DFT results

## intermetallic HfGa₂Al (space group I4/mmm, no. 139)
TM results
density of states within about 0.2 eV of the Fermi energy: 0.280 states/eV per atom
mean carrier speed at the Fermi energy: 7.218 10⁵ m/s

## SiZrCN (space group R3m, no. 160)
DFT (PBEsol) results
density of states within about 0.2 eV of the Fermi energy: 0.277 states/eV per atom
mean carrier speed at the Fermi energy: 6.078 10⁵ m/s
Drude ħω_p (rms average over x, y and z): 5.409 eV
intraband plasma energy for polarisation parallel to the basal plane: 5.499 eV
Drude plasma energy ħω_p along the c axis: 5.224 eV
orientation-averaged ρλ product: 11.18 10⁻¹⁶ Ω m²

## intermetallic NbRh₃Al₂ (space group P4/mmm, no. 123), lattice parameters set to NbRh₃Ga₂ values
DFT (PBEsol) results
density of states within about 0.2 eV of the Fermi energy: 0.341 states/eV per atom

## LaTi₂Ge₄ (lanthanum titanium germanide) (space group I4/mmm, no. 139)
HISS results
density of states within about 0.2 eV of the Fermi energy: 0.288 states/eV per atom

## intermetallic HfIn (space group P4/nmm, no. 129)
optPBE-vdW results
density of states within about 0.2 eV of the Fermi energy: 0.693 states/eV per atom
mean carrier speed at the Fermi energy: 4.191 10⁵ m/s

## In2Ga2TiN5 (space group R3m), on the lattice of In2Ga2AlN5
DFT (PBEsol) results
density of states within about 0.2 eV of the Fermi energy: 0.272 states/eV per atom
spin polarization near the Fermi level: -10.49 %
largest local magnetic moment (spin contribution): 0.273 Bohr magnetons

## intermetallic VRuCu₂ (space group P4/mmm, no. 123)
DFT (r2SCAN) results
density of states within about 0.2 eV of the Fermi energy: 0.738 states/eV per atom
mean carrier speed at the Fermi energy: 3.103 10⁵ m/s

## intermetallic NbRuPd (space group P6₃/mmc, no. 194)
hybrid DFT (HSE06) results
density of states within about 0.2 eV of the Fermi energy: 0.451 states/eV per atom

## KS₈ (potassium sulfide) (space group I4/mmm, no. 139)
hybrid DFT (HSE06) results
density of states within about 0.2 eV of the Fermi energy: 0.503 states/eV per atom

## In₃BP₃As (space group R3m, no. 160)
DFT (PBEsol) results
density of states within about 0.2 eV of the Fermi energy: 0.057 states/eV per atom

## PdInSb (palladium indium antimonide) (space group Fmmm, no. 69)
SG4 results
density of states within about 0.2 eV of the Fermi energy: 0.358 states/eV per atom

## intermetallic Ta₂Ti (space group I4/mmm, no. 139)
DFT (r2SCAN) results
density of states within about 0.2 eV of the Fermi energy: 1.780 states/eV per atom
mean carrier speed at the Fermi energy: 3.240 10⁵ m/s

## Sn3SiGe4 (space group Cm), at 0.5 GPa
DFT (r2SCAN) results
density of states within about 0.2 eV of the Fermi energy: 0.066 states/eV per atom

## bcc Na
rVV10 results
density of states within about 0.2 eV of the Fermi energy: 0.441 states/eV per atom
mean carrier speed at the Fermi energy: 10.91 10⁵ m/s
Drude ħω_p (rms average over x, y and z): 6.195 eV
orientation-averaged ρλ product: 13.49 10⁻¹⁶ Ω m²
experiment: plasma energy 5.91 eV (from optical plasma edge, core polarisation neglected)

## PbZnAg₂S₂Te₂ (space group Fmm2, no. 42)
TASK results
density of states within about 0.2 eV of the Fermi energy: 0.274 states/eV per atom

## PbGe4C (space group I-4m2), at 3 GPa
PBEsol+D3 results
density of states within about 0.2 eV of the Fermi energy: 0.292 states/eV per atom

## In₃SbSe₂ (space group I4/mmm, no. 139), +2.4% uniaxial deformation along [110]
DFT-LDA results
density of states within about 0.2 eV of the Fermi energy: 0.333 states/eV per atom
energy relative to the unstrained structure: 4.178 meV/atom
stress along the uniaxial loading direction (positive for tension): 2.183 GPa

## intermetallic HfPt₂Ga (space group P6₃/mmc, no. 194), under biaxial strain of +1.5% in the (11-20) plane
DFT-LDA results
density of states within about 0.2 eV of the Fermi energy: 0.441 states/eV per atom

## intermetallic CuIn₅ (space group P4/mmm, no. 123), lattice parameters set to AuIn₅ values
hybrid DFT (HSE06) results
density of states within about 0.2 eV of the Fermi energy: 0.388 states/eV per atom

## NbO (niobium oxide) (space group Pm-3m, no. 221), under biaxial strain of +3% in the (110) plane
DFT (PBEsol) results
density of states within about 0.2 eV of the Fermi energy: 0.425 states/eV per atom
energy relative to the unstrained structure: 32.09 meV/atom
direction-averaged in-plane stress σip (positive for tension): 13.40 GPa

## intermetallic Y₃Ru₂Au (space group P4/mmm, no. 123), +3% uniaxial deformation along [100]
r²SCAN-L results
density of states within about 0.2 eV of the Fermi energy: 0.557 states/eV per atom
stress along the uniaxial loading direction (positive for tension): 3.530 GPa

## TiZnBi (space group I4/mmm), +5.4% shear strain between [110] and [001]
AM05 results
density of states within about 0.2 eV of the Fermi energy: 0.660 states/eV per atom
energy relative to the unstrained structure: 7.917 meV/atom
shearing stress: 2.371 GPa

## B19 AuCd (space group Pmma, no. 51)
hybrid DFT (HSE06) results
density of states within about 0.2 eV of the Fermi energy: 0.262 states/eV per atom
mean carrier speed at the Fermi energy: 13.11 10⁵ m/s

## intermetallic MgZrPdCu (space group F-43m, no. 216)
MS2 results
density of states within about 0.2 eV of the Fermi energy: 0.757 states/eV per atom
mean carrier speed at the Fermi energy: 4.124 10⁵ m/s

## BaSrPt (space group I4mm)
DFT (PBEsol) results
density of states within about 0.2 eV of the Fermi energy: 0.634 states/eV per atom
Hill-averaged shear modulus GH: 11.96 GPa
isotropic Young's modulus in the Voigt–Reuss–Hill (VRH) scheme: 31.09 GPa
elastic modulus C11: 64.29 GPa
elastic modulus C12: 14.62 GPa
elastic modulus C13: 12.15 GPa

## intermetallic CaAuInGa (space group C2/m, no. 12), under 1.5 GPa pressure
DFT (PBEsol) results
density of states within about 0.2 eV of the Fermi energy: 0.311 states/eV per atom

## intermetallic Mo₂RhPt (space group P4/mmm, no. 123)
SCAN results
density of states within about 0.2 eV of the Fermi energy: 0.614 states/eV per atom
mean carrier speed at the Fermi energy: 5.057 10⁵ m/s

## Mo4CuGa (space group I422), on the lattice of Ta4CuGa
TM results
density of states within about 0.2 eV of the Fermi energy: 0.679 states/eV per atom

## HfCoNiSi₃ (hafnium cobalt nickel silicide) (space group R3m, no. 160)
hybrid DFT (HSE06) results
density of states within about 0.2 eV of the Fermi energy: 0.257 states/eV per atom

## intermetallic NbCo₂Zn (space group Fm-3m, no. 225), under biaxial strain of -1.2% in the (001) plane
DFT (r2SCAN) results
density of states within about 0.2 eV of the Fermi energy: 0.472 states/eV per atom
mean carrier speed at the Fermi energy: 2.934 10⁵ m/s
spin polarization near the Fermi level: 69.46 %
largest local magnetic moment (spin contribution): 0.776 Bohr magnetons
energy relative to the unstrained structure: 2.508 meV/atom
direction-averaged in-plane stress σip (positive for tension): -2.654 GPa

## Hf₂CSe (space group R-3m, no. 166)
PBEsol+SOC results
density of states within about 0.2 eV of the Fermi energy: 0.303 states/eV per atom
mean carrier speed at the Fermi energy: 3.389 10⁵ m/s

## WRuAl2 (space group I4/mmm)
hybrid DFT (HSE06) results
density of states within about 0.2 eV of the Fermi energy: 0.502 states/eV per atom
mean carrier speed at the Fermi energy: 7.160 10⁵ m/s